BeMg3Te4 [No. 121] by MACE-MPA-0 (machine-learned potential) -> formation energy -0.8 eV per atom
BaSn2O3 [C2/c] by DD-RSH-CAM -> theoretical minimum direct band gap 2.675 eV
scandium orthotantalate [No. 15] by r²SCAN -> softest optical mode frequency at q = 0 (negative if unstable) 105.7 cm^-1
Cu2Ga2STe3 [No. 5], +1.8% [100]/[010] shear strain by r2SCANh -> theoretical electronic band gap 1.4 eV
Ta10VMo [No. 139] by HSE -> V/N 17 Å³ per atom
Y2BiO2 [I4/mmm], +1.2% biaxial strain in the (100) plane by HSE -> theoretical electronic band gap 0.0 eV [measured: unstrained Y2BiO2 (I4/mmm): band gap = 0 eV (a metal, no gap)]
BaSrSnTe3 [C2/m] by HSE (remark: doubtful: it includes the strain energy of another functional's geometry) -> energy of mixing ΔE_mix (reference states: Ba2SnTe3 and Sr2SnTe3, both in space group P-3m1) 1.763 meV/atom
Cd2HfO4 [No. 12], +2.25% biaxial (001) strain at constant perpendicular cell length by HSE -> softest optical mode frequency at q = 0 (negative if unstable) 61.77 cm^-1